K5LiIn2NHS5 in P1 by r2SCAN+rVV10 -> modulus of rigidity 11 GPa, Young's modulus of elasticity 28 GPa
CdS2 in Pbca, no. 61 by r2SCAN+rVV10 -> modulus of rigidity 24 GPa, Young's modulus of elasticity 64 GPa
Tl2OsO5 in P21/c by r2SCAN -> modulus of rigidity 7 GPa, Young's modulus of elasticity 17 GPa
MnTe2O7 in P-3, no. 147 by r2SCAN+U+rVV10 -> modulus of rigidity 22 GPa, Young's modulus of elasticity 55 GPa
Ni3Co3Ti2 in P-6m2, no. 187 by r2SCAN -> modulus of rigidity 76 GPa, Young's modulus of elasticity 201 GPa
Mg16Cu3O19 in R-3, no. 148 by r2SCAN+U -> modulus of rigidity 107 GPa, Young's modulus of elasticity 265 GPa
Zn8CdCu15BiGe7S32 in P-4, no. 81 by r2SCAN -> modulus of rigidity 30 GPa, Young's modulus of elasticity 80 GPa
HfKON in P4/nmm, no. 129 by r2SCAN -> modulus of rigidity 34 GPa, Young's modulus of elasticity 89 GPa